α-In$_2$Se$_3$-type Al$_2$O$_3$ monolayer, AbCaB stacking with sixfold metals and central anion centred, polar-form lattice by DFT (LDA) (remark: not checked against measurements) => relative energy with respect to the polar structure -66.44 meV per 5-atom cell
Si-for-C substitution in the near-interface region of the SiO$_2$/4H-SiC(11$\bar{2}$0) stack, in 4H-SiC, d = 2.0 Å from interface 1, site CN = 4 (Si) by DFT-HSE06 (remark: one site in one model; one charge is only metastable; includes a wider rearrangement of the stack; this method missed its lab check) => thermodynamic transition level ε(0/-1) relative to the 4H-SiC valence band maximum 3.26 eV, E$_C$ − E(0/-1) for 4H-SiC -0.12 eV, 0/-1 trap level above the valence band edge of amorphous SiO$_2$ 5.66 eV, conduction band minimum of amorphous SiO$_2$ minus the (0/-1) charge transition level 1.82 eV, thermodynamic transition level ε(-1/-2) relative to the 4H-SiC valence band maximum 3.45 eV, E$_C$ − E(-1/-2) for 4H-SiC -0.32 eV
gas-phase dissociative ionization e⁻ + Cu(nacnac)(C2H4) → Cu(C2H4)⁺ + nacnac + 2 e⁻, nacnac: N,N'-dimethyl-2,4-pentanediiminato by PBE0-D3(BJ)//ωB97X-D3(BJ) (remark: not checked against measurements) => thermodynamic threshold energy at 0 K 10.52 eV
SrVO$_3$(001)/Pca2_1-ZrO$_2$(001)/SrVO$_3$(001) heterostructure in short circuit with VO$_2$ electrode termination at both interfaces, film 8 cation planes thick, SrVO$_3$ (cubic perovskite) strained to fit the film, abrupt monodomain interfaces, cubic-fluorite reference for polarization by LDA on r2SCAN+rVV10 geometries (remark: not checked against measurements; the electrode is strained by up to 6.3%; an electrode reconstructed; sensitive to spin) => electric field across the film thickness (negative when opposing the polarisation) 7.8 MV/cm